Calculations on Y4ZnC2Bi in P-6m2 with DFT (LDA) (remark: doubtful: it includes the strain energy of another functional's geometry) yield a formation energy per atom of -0.44 eV per atom.

With DFT (r2SCAN), we obtain for CdZn₄Se₂Te₃ in R3m a formation energy per atom of -0.62 eV per atom.